Computed values

O$_3$TaZn (No. 2), (102) slab
functional: DFT (r2SCAN)
ionization potential: 5.89 eV